Calculated properties

1. strontium manganese hafnium oxide (Sr2MnHfO6) (C2/m, No. 12): r2SCAN+U shifted to the HSE06 gap direct absorption onset at α = 1 μm⁻¹ 3.82 eV, theoretical optical absorption onset relative to E_g 0.34 eV, direct absorption onset at α = 10 μm⁻¹ 3.95 eV, α_direct at λ = 589 nm 0.00 per μm, photovoltaic efficiency limit of a 0.5 μm film from direct optical transitions 0.4 %
2. bismuth gallium aluminum oxide (BiGaAl2O6) (C2/c, No. 15): r2SCAN shifted to the HSE06 gap direct absorption onset at α = 1 μm⁻¹ 4.14 eV, theoretical optical absorption onset relative to E_g 0.08 eV, direct absorption onset at α = 10 μm⁻¹ 4.71 eV, α_direct at λ = 589 nm 0.00 per μm, photovoltaic efficiency limit of a 0.5 μm film from direct optical transitions 0.0 %
3. potassium sodium chloride (K5NaCl6) (C2/m, No. 12): r2SCAN+rVV10 shifted to the HSE06 gap direct absorption onset at α = 1 μm⁻¹ 6.54 eV, theoretical optical absorption onset relative to E_g 0.02 eV, direct absorption onset at α = 10 μm⁻¹ 7.24 eV, α_direct at λ = 589 nm 0.00 per μm, photovoltaic efficiency limit of a 0.5 μm film from direct optical transitions 0.0 %
4. cesium lutetium selenide (CsLuSe2) (R-3m, No. 166): r2SCAN+rVV10 shifted to the HSE06 gap direct absorption onset at α = 1 μm⁻¹ 3.41 eV, theoretical optical absorption onset relative to E_g 0.84 eV, direct absorption onset at α = 10 μm⁻¹ 3.51 eV, α_direct at λ = 589 nm 0.00 per μm, photovoltaic efficiency limit of a 0.5 μm film from direct optical transitions 1.2 %
5. FeNi2SbO6 (R3, No. 146): r2SCAN+U shifted to the HSE06 gap direct absorption onset at α = 1 μm⁻¹ 3.37 eV, theoretical optical absorption onset relative to E_g 0.02 eV, direct absorption onset at α = 10 μm⁻¹ 3.58 eV, α_direct at λ = 589 nm 0.00 per μm, photovoltaic efficiency limit of a 0.5 μm film from direct optical transitions 1.8 %
6. Cd3(AsO4)2 (P-1): r2SCAN shifted to the HSE06 gap direct absorption onset at α = 1 μm⁻¹ 3.84 eV, theoretical optical absorption onset relative to E_g 0.53 eV, direct absorption onset at α = 10 μm⁻¹ 4.85 eV, α_direct at λ = 589 nm 0.00 per μm, photovoltaic efficiency limit of a 0.5 μm film from direct optical transitions 0.3 %
7. Li8OBr3Cl3 (R-3m, No. 166): r2SCAN shifted to the HSE06 gap direct absorption onset at α = 1 μm⁻¹ 5.84 eV, theoretical optical absorption onset relative to E_g 0.29 eV, direct absorption onset at α = 10 μm⁻¹ 7.38 eV, α_direct at λ = 589 nm 0.00 per μm, photovoltaic efficiency limit of a 0.5 μm film from direct optical transitions 0.0 %
8. LiH7S4O16 (P1, No. 1): r2SCAN+rVV10 shifted to the HSE06 gap direct absorption onset at α = 1 μm⁻¹ 9.32 eV, theoretical optical absorption onset relative to E_g 1.17 eV, direct absorption onset at α = 10 μm⁻¹ 10.02 eV, α_direct at λ = 589 nm 0.00 per μm, photovoltaic efficiency limit of a 0.5 μm film from direct optical transitions 0.0 %
9. Fe2Se3O9 (P63/m, No. 176): r2SCAN+U shifted to the HSE06 gap direct absorption onset at α = 1 μm⁻¹ 3.71 eV, theoretical optical absorption onset relative to E_g 0.05 eV, direct absorption onset at α = 10 μm⁻¹ 3.83 eV, α_direct at λ = 589 nm 0.00 per μm, photovoltaic efficiency limit of a 0.5 μm film from direct optical transitions 0.5 %
10. cesium sodium neptunium sulfide (Cs2Na2NpS4) (C2/m, No. 12): r2SCAN+rVV10 shifted to the HSE06 gap direct absorption onset at α = 1 μm⁻¹ 3.19 eV, theoretical optical absorption onset relative to E_g 0.52 eV, direct absorption onset at α = 10 μm⁻¹ 3.37 eV, α_direct at λ = 589 nm 0.00 per μm, photovoltaic efficiency limit of a 0.5 μm film from direct optical transitions 4.1 %
11. Y3ONS2 (C2/m, No. 12): r2SCAN shifted to the HSE06 gap direct absorption onset at α = 1 μm⁻¹ 3.76 eV, theoretical optical absorption onset relative to E_g 0.53 eV, direct absorption onset at α = 10 μm⁻¹ 4.08 eV, α_direct at λ = 589 nm 0.00 per μm, photovoltaic efficiency limit of a 0.5 μm film from direct optical transitions 0.6 %
12. calcium neptunium oxide (Ca3NpO6) (R-3, No. 148): r2SCAN shifted to the HSE06 gap direct absorption onset at α = 1 μm⁻¹ 5.30 eV, theoretical optical absorption onset relative to E_g 0.95 eV, direct absorption onset at α = 10 μm⁻¹ 5.49 eV, α_direct at λ = 589 nm 0.00 per μm, photovoltaic efficiency limit of a 0.5 μm film from direct optical transitions 0.0 %
13. rubidium lead mercury fluoride (Rb3PbHg2F9) (P-3m1, No. 164): r2SCAN shifted to the HSE06 gap direct absorption onset at α = 1 μm⁻¹ 3.95 eV, theoretical optical absorption onset relative to E_g 1.37 eV, direct absorption onset at α = 10 μm⁻¹ 4.00 eV, α_direct at λ = 589 nm 0.00 per μm, photovoltaic efficiency limit of a 0.5 μm film from direct optical transitions 0.0 %
14. Ag2PbSnBr6 (R-3): r2SCAN+rVV10 shifted to the HSE06 gap direct absorption onset at α = 1 μm⁻¹ 2.90 eV, theoretical optical absorption onset relative to E_g 0.21 eV, direct absorption onset at α = 10 μm⁻¹ 3.03 eV, α_direct at λ = 589 nm 0.00 per μm, photovoltaic efficiency limit of a 0.5 μm film from direct optical transitions 5.4 %
15. cesium bismuth mercury bromide (CsBiHgBr6) (P312, No. 149): r2SCAN shifted to the HSE06 gap+SOC direct absorption onset at α = 1 μm⁻¹ 3.45 eV, theoretical optical absorption onset relative to E_g 0.13 eV, direct absorption onset at α = 10 μm⁻¹ 3.54 eV, α_direct at λ = 589 nm 0.00 per μm, photovoltaic efficiency limit of a 0.5 μm film from direct optical transitions 1.4 %
16. lead iron fluoride (Pb3Fe2F12) (P-1, No. 2): r2SCAN+U shifted to the HSE06 gap direct absorption onset at α = 1 μm⁻¹ 4.48 eV, theoretical optical absorption onset relative to E_g 0.09 eV, direct absorption onset at α = 10 μm⁻¹ 4.62 eV, α_direct at λ = 589 nm 0.00 per μm, photovoltaic efficiency limit of a 0.5 μm film from direct optical transitions 0.0 %
17. Bi2OF4 (C2/c, No. 15): r2SCAN shifted to the HSE06 gap+SOC direct absorption onset at α = 1 μm⁻¹ 5.03 eV, theoretical optical absorption onset relative to E_g 0.09 eV, direct absorption onset at α = 10 μm⁻¹ 5.40 eV, α_direct at λ = 589 nm 0.00 per μm, photovoltaic efficiency limit of a 0.5 μm film from direct optical transitions 0.0 %
18. C14H20CaO2 (Fdd2): r2SCAN+rVV10 shifted to the HSE06 gap direct absorption onset at α = 1 μm⁻¹ 5.07 eV, theoretical optical absorption onset relative to E_g 0.06 eV, direct absorption onset at α = 10 μm⁻¹ 5.25 eV, α_direct at λ = 589 nm 0.00 per μm, photovoltaic efficiency limit of a 0.5 μm film from direct optical transitions 0.0 %
19. potassium calcium aluminum hydride (KCaAlH6) (P312, No. 149): r2SCAN shifted to the HSE06 gap direct absorption onset at α = 1 μm⁻¹ 4.00 eV, theoretical optical absorption onset relative to E_g 0.49 eV, direct absorption onset at α = 10 μm⁻¹ 5.09 eV, α_direct at λ = 589 nm 0.00 per μm, photovoltaic efficiency limit of a 0.5 μm film from direct optical transitions 0.3 %
20. MnCsSbCl6 (P312, No. 149): r2SCAN+U+rVV10 shifted to the HSE06 gap direct absorption onset at α = 1 μm⁻¹ 4.33 eV, theoretical optical absorption onset relative to E_g 0.02 eV, direct absorption onset at α = 10 μm⁻¹ 4.42 eV, α_direct at λ = 589 nm 0.00 per μm, photovoltaic efficiency limit of a 0.5 μm film from direct optical transitions 0.0 %
21. PaTbGe2O8 (I-4m2, No. 119): r2SCAN shifted to the HSE06 gap (remark: 4f levels left out) direct absorption onset at α = 1 μm⁻¹ 4.99 eV, theoretical optical absorption onset relative to E_g 0.03 eV, direct absorption onset at α = 10 μm⁻¹ 5.06 eV, α_direct at λ = 589 nm 0.00 per μm, photovoltaic efficiency limit of a 0.5 μm film from direct optical transitions 0.0 %
22. K2Mg3Cl8 (C2/m): r2SCAN+rVV10 shifted to the HSE06 gap direct absorption onset at α = 1 μm⁻¹ 6.60 eV, theoretical optical absorption onset relative to E_g 0.13 eV, direct absorption onset at α = 10 μm⁻¹ 7.59 eV, α_direct at λ = 589 nm 0.00 per μm, photovoltaic efficiency limit of a 0.5 μm film from direct optical transitions 0.0 %
23. C12H10CdN2O4 (I4122, No. 98): r2SCAN+rVV10 shifted to the HSE06 gap direct absorption onset at α = 1 μm⁻¹ 4.27 eV, theoretical optical absorption onset relative to E_g 0.25 eV, direct absorption onset at α = 10 μm⁻¹ 5.04 eV, α_direct at λ = 589 nm 0.00 per μm, photovoltaic efficiency limit of a 0.5 μm film from direct optical transitions 0.0 %
24. MnAl2TeO8 (Cmmm): r2SCAN+U shifted to the HSE06 gap direct absorption onset at α = 1 μm⁻¹ 3.32 eV, theoretical optical absorption onset relative to E_g 0.38 eV, direct absorption onset at α = 10 μm⁻¹ 4.22 eV, α_direct at λ = 589 nm 0.00 per μm, photovoltaic efficiency limit of a 0.5 μm film from direct optical transitions 2.1 %